DFT results

When Ca4Ga8Sn3Ge in I4/mmm is calculated with OFR2 (remark: doubtful: it includes the strain energy of another functional's geometry), the formation energy is -0.29 eV atom⁻¹.
When Mg$_{3}$ZnO$_{4}$ in Pm is calculated with PBEsol, the formation energy is -2.39 eV atom⁻¹.
We ran rev-vdW-DF2 on Bi$_{4}$SSe$_{5}$ in Cm and found that its formation energy is -0.40 eV atom⁻¹.
When RbKAuAs in Ama2 is calculated with PBEsol, the formation energy is -0.47 eV atom⁻¹.
When SnPb$_{5}$S$_{3}$TeSe$_{2}$ in Cm is calculated with LDA (remark: doubtful: it includes the strain energy of another functional's geometry), the formation energy is -0.48 eV atom⁻¹.
When TiNb$_{2}$Mo$_{3}$ in P4/mmm is calculated with BEEF-vdW (remark: doubtful: it includes the strain energy of another functional's geometry), the formation energy is -0.09 eV atom⁻¹.
When HfZr$_{3}$Ti$_{4}$Al$_{6}$ in Imm2 is calculated with MACE-MPA-0 (machine-learned potential), the formation energy is -0.34 eV atom⁻¹.
When MgCdSn$_{2}$F$_{12}$ in I4/mmm is calculated with PET-MAD-S 1.6+D3(BJ) (machine-learned potential), the formation energy is -2.66 eV atom⁻¹.
We ran LDA on LaYLu$_{2}$O$_{6}$ in Pmn2$_{1}$ (remark: doubtful: it includes the strain energy of another functional's geometry) and found that its formation energy is -3.82 eV atom⁻¹.
We ran vdW-DF-C09 on La2Ir5Ni5 in Pmmm and found that its formation energy is -0.39 eV atom⁻¹.
We ran AM05 on Pb$_{7}$S$_{2}$Se$_{2}$Te$_{3}$ in P$\bar{1}$ (remark: doubtful: it includes the strain energy of another functional's geometry) and found that its formation energy is -0.49 eV atom⁻¹.
We ran LDA on TaGa$_{2}$Al in I4/mmm (remark: doubtful: it includes the strain energy of another functional's geometry) and found that its formation energy is -0.23 eV atom⁻¹.
We ran MACE-MPA-0 (machine-learned potential) on CaCuAs in P-62m and found that its formation energy is -0.70 eV atom⁻¹.
When Al$_{6}$Sb$_{5}$As in P$\bar{6}$2m is calculated with OFR2, the formation energy is -0.04 eV atom⁻¹.
When a sheet of SiSTe in P21/c (1 layer) is calculated with r2SCAN+D3(BJ), the formation energy is -0.36 eV atom⁻¹.
We ran optPBE-vdW on Sc$_{3}$Rh in Pnma (remark: doubtful: it includes the strain energy of another functional's geometry) and found that its formation energy is -0.55 eV atom⁻¹.
When YMoN$_{3}$ in C2/c is calculated with r2SCAN+rVV10+SOC (remark: doubtful: it includes the strain energy of another functional's geometry), the formation energy is -1.16 eV atom⁻¹.
When MgZnO2 in Pmmn is calculated with RPA@r2SCAN (remark: doubtful: it includes the strain energy of another functional's geometry), the formation energy is -2.35 eV atom⁻¹.
When LaCu$_{2}$GaGe in P4/nmm is calculated with r2SCAN+SOC, the formation energy is -0.57 eV atom⁻¹.
When Pd10Au2SbAs in I4/mmm is calculated with rMS-RPBEl (remark: doubtful: it includes the strain energy of another functional's geometry), the formation energy is -0.26 eV atom⁻¹.
When Nb$_{4}$GeC$_{2}$Sb in P$\bar{6}$m2 is calculated with HSE06 (remark: doubtful: it includes the strain energy of another functional's geometry), the formation energy is -0.60 eV atom⁻¹.
We ran PBEsol on SrLaIn in P6$_{3}$/mmc and found that its formation energy is -0.39 eV atom⁻¹.
We ran PBEsol on BaGa$_{2}$Se$_{4}$ in Cccm and found that its formation energy is -1.08 eV atom⁻¹.
We ran WC on LaCo$_{4}$B$_{4}$ in P4$_{2}$/n (remark: doubtful: it includes the strain energy of another functional's geometry) and found that its formation energy is -0.51 eV atom⁻¹.
We ran MS1 on HfTi$_{3}$C$_{2}$N$_{2}$ in P4mm (remark: doubtful: it includes the strain energy of another functional's geometry) and found that its formation energy is -1.32 eV atom⁻¹.
We ran PBEsol on In4Al4As5PSb2 in P1 and found that its formation energy is -0.24 eV atom⁻¹.
We ran SevenNet-0 (machine-learned potential) on SrY$_{2}$O$_{4}$ in Cmcm and found that its formation energy is -3.33 eV atom⁻¹.
We ran PET-OMAD-S (machine-learned potential) on Ba$_{2}$Pt$_{4}$Cu$_{5}$Au in Cmmm and found that its formation energy is -0.26 eV atom⁻¹.
When TiMo$_{3}$ in Cmmm is calculated with PET-OMAD-S (machine-learned potential), the formation energy is -0.06 eV atom⁻¹.
When a sheet of PtPd2Te3Se3 in R3 (1 layer) is calculated with rVV10, the formation energy is -0.10 eV atom⁻¹.
We ran PBEsol on Ca$_{2}$MnFe$_{3}$C$_{4}$ in C2 and found that its formation energy is -0.24 eV atom⁻¹.
We ran rVV10 on FeTa$_{2}$S$_{6}$ in Cm and found that its formation energy is -0.98 eV atom⁻¹.